Simulation summary

formula  symmetry  theory  remark  onset of direct absorption at 1 per μm [eV]  calculated onset above band gap [eV]  onset of direct absorption at 10 per μm [eV]  direct absorption at 589 nm [per μm]  efficiency of an ideal solar cell 0.5 μm thick by direct absorption [%]
AgGaSiO4  I-4  r2SCAN shifted to the HSE06 gap  -  4.37  0.79  6.39  0.00  0.0
Cs<sub>4</sub>Au<sub>6</sub>S<sub>5</sub>  P31m, #157  r2SCAN+rVV10 shifted to the HSE06 gap  -  3.28  0.16  3.86  0.00  2.3
Li2TlBiCl6  R-3  r2SCAN+rVV10 shifted to the HSE06 gap  -  4.19  0.09  4.61  0.00  0.0
TlMgUCl6  P-31c  r2SCAN+U shifted to the HSE06 gap  -  3.10  0.01  3.42  0.00  3.3
RaGeF<sub>6</sub>  R-3, #148  r2SCAN shifted to the HSE06 gap  -  8.93  0.41  9.46  0.00  0.0
BaPt(AsO4)2  P-3  r2SCAN shifted to the HSE06 gap  -  4.46  0.19  4.67  0.00  0.0
Li<sub>4</sub>Ta<sub>3</sub>NbO<sub>12</sub>  R3, #146  r2SCAN shifted to the HSE06 gap  -  5.25  0.05  5.52  0.00  0.0
C<sub>14</sub>H<sub>24</sub>Si<sub>2</sub>  C2/m, #12  r2SCAN+rVV10 shifted to the HSE06 gap  -  5.68  0.05  5.73  0.00  0.0
Ce2MnO2S2  C2/m  r2SCAN shifted to the HSE06 gap  -  3.03  0.33  3.24  0.00  3.7
C<sub>4</sub>H<sub>5</sub>F<sub>2</sub>NO<sub>2</sub>  P2<sub>1</sub>/c, #14  r2SCAN+rVV10 shifted to the HSE06 gap  -  7.36  0.16  7.47  0.00  0.0
SrPbGa4O8  Imm2  r2SCAN shifted to the HSE06 gap + SOC  -  4.42  0.02  4.49  0.00  0.0
Cl1 Co1 O6 Se2 Sm1  P-1  r2SCAN+U shifted to the HSE06 gap  4f levels left out  4.85  0.30  5.88  0.00  0.0
K<sub>2</sub>MnU<sub>3</sub>O<sub>11</sub>  R-3c, #167  r2SCAN+U shifted to the HSE06 gap  -  3.11  0.02  3.72  0.00  3.3
Ca2(SO3)(SO4)  P-1  r2SCAN shifted to the HSE06 gap  -  6.45  0.08  6.66  0.00  0.0
GdPaO4  R-3m  r2SCAN shifted to the HSE06 gap  -  5.04  0.05  5.52  0.00  0.0
Ba<sub>3</sub>Se<sub>2</sub>S  C2/c, #15  r2SCAN+rVV10 shifted to the HSE06 gap  -  3.07  0.21  3.35  0.00  3.5
CaBi2O6  P-31m  r2SCAN shifted to the HSE06 gap  -  2.88  0.25  3.67  0.00  5.3
Rb<sub>3</sub>PbNi<sub>2</sub>F<sub>9</sub>  P-3m1, #164  r2SCAN+U shifted to the HSE06 gap  -  5.71  0.11  5.76  0.00  0.0
CH5PO3N2  P-1  r2SCAN+rVV10 shifted to the HSE06 gap  -  5.90  0.12  5.99  0.00  0.0
NaAcFeH6  P3m1  r2SCAN shifted to the HSE06 gap  -  3.29  0.35  3.66  0.00  2.4
C<sub>12</sub>H<sub>12</sub>O<sub>7</sub>  P-1, #2  r2SCAN+rVV10 shifted to the HSE06 gap  -  4.13  0.00  4.15  0.00  0.0
RbK4H5  C2/m  r2SCAN shifted to the HSE06 gap  -  4.33  0.01  4.46  0.00  0.0
Cs<sub>3</sub>FeS<sub>3</sub>  Cmce, #64  r2SCAN+rVV10 shifted to the HSE06 gap  -  2.87  0.05  3.21  0.00  6.2
CaB<sub>4</sub>S<sub>7</sub>  Pmn2<sub>1</sub>, #31  r2SCAN shifted to the HSE06 gap  -  4.14  0.37  4.42  0.00  0.0
C<sub>12</sub>H<sub>10</sub>Mn<sub>2</sub>N<sub>4</sub>O<sub>10</sub>  P2<sub>1</sub>/c, #14  r2SCAN+rVV10 shifted to the HSE06 gap  -  3.17  0.01  4.76  0.00  2.7
Hg2Mo5O16  P2/c  r2SCAN shifted to the HSE06 gap  -  3.35  0.12  3.42  0.00  1.9
Tl<sub>2</sub>CaP<sub>2</sub>O<sub>6</sub>  R-3m, #166  r2SCAN shifted to the HSE06 gap + SOC  -  4.71  0.28  5.05  0.00  0.0
Ba2CaCuMn2F14  C2/c  r2SCAN+U shifted to the HSE06 gap  -  3.87  0.02  4.54  0.00  0.1
C14H16N2O2  P21  r2SCAN+rVV10 shifted to the HSE06 gap  -  4.26  0.04  4.26  0.00  0.0
C<sub>7</sub>H<sub>14</sub>BrNO  P-1, #2  r2SCAN+rVV10 shifted to the HSE06 gap  -  5.26  0.07  5.42  0.00  0.0
C5H5N3OS  P21/c  r2SCAN+rVV10 shifted to the HSE06 gap  -  4.21  0.01  4.73  0.00  0.0
C<sub>9</sub>H<sub>10</sub>N<sub>2</sub>O<sub>4</sub>S  P2<sub>1</sub>, #4  r2SCAN+rVV10 shifted to the HSE06 gap  -  4.83  0.20  4.86  0.00  0.0